First-principles data

Compound; Space group; Case; Theory; Remark; Result
Ir5RhCo10; C222; -; PET-OMat-S (machine-learned potential); -; "transverse sound velocity v_t of the polycrystalline aggregate 2.942 km s⁻¹; elastic-constant Debye temperature T_D 419.5 K"
Fr2TaCl6; Fm-3m; (111) facet, film thickness 18.0 Å; BLYP; doubtful: it includes the strain energy of another functional's geometry; γ_surf 0.01 J/m²
BaTiRhP2; I-4m2; neutral Ti vacancy, 25-atom cell; OFR2; -; electronic density of states near the Fermi level (within about 0.4 eV) 0.574 states/eV per atom
Ti2SnN; -; (11-20) film, about 8 Å thick (on the ordered crystal's own axes); DFT-r2SCAN; -; WF 3.65 eV
Mn4FePtNi4; -; thin (110)-oriented layer, ca. 9 Å thick, in the ordered crystal's own setting; DFT-r2SCAN; -; total magnetic moment per atom 2.31 Bohr magnetons per atom
Y2Ge5; Pmmn; (100) facet, film thickness 9.7 Å; r2SCAN+rVV10; -; WF 4.04 eV
FeAu2Zn; Fm-3m; -; DFT-PBEsol; -; total magnetic moment per atom 0.73 Bohr magnetons per atom
iridium pernitride; P21/c; -; mBEEF; -; "calculated max. energy gap near E_F 0.438 eV; calculated E_LUMO − E_HOMO 0.438 eV"
CaPb2O2Cl2; -; 2D sheet; TASK; -; conduction band minimum below the vacuum level 1.68 eV
Ti2NbCo3; Imma; neutral titanium antisite on the niobium site, pure-element reservoirs, 24-atom supercell; DFT (LDA); doubtful: it includes the strain energy of another functional's geometry; formation energy -0.27 eV
VPd5Au2; I4/mmm; (100) facet, film thickness 5.9 Å; DFT-r2SCAN; doubtful: it includes the strain energy of another functional's geometry; γ_surf 1.58 J/m²
La2Ir2Pt4Zn; C2/m; -; DFT-r2SCAN; -; "electronic density of states near the Fermi level (within about 0.4 eV) 0.734 states/eV per atom; La2Pt6Zn–La2Ir6Zn mixing energy (P-3m1 endmembers as reference) 62.00 meV/atom"
YTiGe; I4/mmm; (100) facet, film thickness 4.0 Å; r2SCAN+rVV10; -; "electronic density of states near the Fermi level (within about 0.2 eV) 0.634 states/eV per atom; spin polarization ratio near the Fermi energy 54.35 %; maximum site-projected spin moment 1.202 μB"
Ti4P3; I-43d; -; mBEEF; -; electronic density of states near the Fermi level (within about 0.4 eV) 0.677 states/eV per atom
ScHfIrPd; F-43m; neutral hafnium antisite on the iridium site, pure-element reservoirs, 32-atom supercell; optB88-vdW; doubtful: it includes the strain energy of another functional's geometry; formation energy 3.43 eV
CdZn7Se2Te6; Pmm2; -; DFT-HSE06; -; "calculated max. energy gap near E_F 1.888 eV; calculated E_LUMO − E_HOMO 1.888 eV"
Ni5SnGe; P4/mmm; arsenic at the germanium position, 1 of 4 replaced; N12; -; substitution energy E_sub -0.36 eV
AgHg2AlSe4; I-42m; -; DFT-HSE06; -; enthalpy of formation -0.54 eV per atom
Rh2Pt3; I4/mmm; neutral vacant rhodium site, 45-atom supercell, Rh-rich conditions; PET-OMat-S (machine-learned potential); -; formation energy 0.95 eV
AgCoF4; Cmmm; (010) facet, film thickness 7.2 Å; r2SCAN+rVV10; not the ground state; total magnetic moment per atom 0.67 Bohr magnetons per atom
Fe2IrCo2NiGa2; P-4m2; -; AM05; -; "electronic density of states near the Fermi level (within about 0.4 eV) 0.744 states/eV per atom; spin polarization ratio near the Fermi energy -47.88 %; maximum site-projected spin moment 2.765 μB"
Pt2S2SeTe; P2/m; neutral Se vacancy, 24-atom cell; DFT-r2SCAN; -; electronic density of states near the Fermi level (within about 0.4 eV) 0.320 states/eV per atom
Cu3AsS4; P-43m; -; HISS; doubtful: the result may owe much to the strain of another method's geometry; electronic density of states near the Fermi level (within about 0.4 eV) 0.100 states/eV per atom
manganese monoxide; R-3m; bismuth at the manganese position, -3.6% (0001) epitaxial strain, dopant fraction 1/14; DFT-PBEsol; doubtful; substitution energy E_sub 3.30 eV